diamond cubic Si in Fd-3m, Al on Si's site next to Ga on Si's site, net spin 1 μB at charge -1 and 0 μB at charge -2 by DD-r2SCAN (remark: the pair isn't bound at some charges; such values missed their lab check) -> relaxation energy in charge state -1, from the equilibrium geometry of charge state -2 0.19 eV, mean number of phonons emitted (Huang–Rhys factor) on relaxing in charge state -1 from the charge -2 geometry 7.8, effective vibrational energy ħΩ of the charge -1 state along the -1/-2 configuration coordinate 24 meV, relaxation energy in charge state -2, from the equilibrium geometry of charge state -1 0.21 eV, mean number of phonons emitted (Huang–Rhys factor) on relaxing in charge state -2 from the charge -1 geometry 7.4, effective vibrational energy ħΩ of the charge -2 state along the -1/-2 configuration coordinate 28 meV